Computed values

We ran rev-vdW-DF2 on PtBr$_2$F$_2$ in P2$_1$/c and found that its calculated band gap E$_g$ is 1.38 eV.